Calculated properties

ordered CdS0.8Se0.2 (space group Imm2) / r²SCAN (remark: without LO-TO splitting) / highest Γ-point phonon frequency: 291 cm⁻¹